At the HSE06@PBE level, β-BiF3 (-4.5% biaxial strain in (001), no Poisson relaxation) shows a computed band gap of 5.97 eV.
Experimentally, unstrained HfO2 (phase not stated) has a band gap of 5.9 eV. At the r2SCAN level, tetragonal HfO2 (under biaxial strain of +3% in the (001) plane) shows a computed band gap of 4.24 eV.